amorphous Fe58B26Zr11Mo5; DFT-r2SCAN (remark: a learned potential made the glass); density 7.21 g/cm³
amorphous As22Se40.6Te37.4; a learned potential; density 4.900 g/cm³; number density 30.644 atoms/nm³; mean coordination 2.292